First-principles data

- Mg6Zn3HgS2Te8 in Cm: DFT-r2SCAN computed band gap 0.93 eV
- ordered K0.5Na0.5Li2AgI4 in Cm: HISS computed band gap 4.42 eV
- Ag5Au6Ge (010) in C2/m, 13.0 Å thick film: DFT-r2SCAN computed band gap 0.00 eV
- Y2SSe2 (010) in Immm, 5.6 Å thick film: DFT-HSE06 computed band gap 2.59 eV
- PdTiZr (110) in P4/mmm, 9.0 Å thick film: DFT-HSE06 computed band gap 0.00 eV
- AlAu6Pd2, thin film exposing the (100) face, approximately 14 Å thick, indexed in the ordered unit cell, with Cu on the outermost Au sites: HISS+SOC computed band gap 0.00 eV
- SnAsSe3 in P63mc, nanosheet, layer count 1: HSE06+D3(BJ) computed band gap 0.00 eV
- Co3FeSc4 (100) in I4/mmm, 6.5 Å thick film: DFT-HSE06 computed band gap 0.00 eV
- BaSr2O3 in Immm, (100) surface, 5.5 Å film: r2SCAN+D4 computed band gap 1.41 eV
- Al5RhRu4, thin film exposing the (110) face, around 9 Å thick, {310} surface in the parent cubic setting: HSE12s+SOC computed band gap 0.00 eV
- NbHf3O in R-3m: DFT-HSE06 computed band gap 0.00 eV
- CaSO in Imm2: DFT-HSE06 computed band gap 2.69 eV
- wolframite-type NbGaO4 (001), 7.4 Å thick film: r2SCAN+D3(BJ)-ATM computed band gap 3.09 eV
- SrPb2F6 in Immm: r2SCAN+rVV10 computed band gap 4.88 eV
- Ca2Au2Al, (100) film, about 15 Å thick (on the ordered crystal's own axes), with Hg for the outermost Au: DFT-r2SCAN computed band gap 0.00 eV
- AgKF6 (11-20) in R-3m, 3.8 Å thick film: mBEEF computed band gap 2.29 eV